Computed values

compound  symmetry  system  method  result
Ta4Mo3  I4/mmm  +1% uniaxial strain along [100]  DFT (PBEsol)  density of states within about 0.2 eV of the Fermi energy 0.800 states/eV per atom; strain energy Es 1.044 meV atom⁻¹; uniaxial stress (tension positive) 2.374 GPa
Mn6Te5S  R3, No. 146  -  DFT (PBEsol)  volume 20.3 A^3/atom
chalcopyrite CuGaTe2  I-42d, No. 122  -1.5% uniaxial strain along [100]  DFT-LDA  volume 25.8 A^3/atom
Y3Pt2Ag3  P-62m, No. 189  -  SevenNet-0 (machine-learned potential)  compression modulus 83 GPa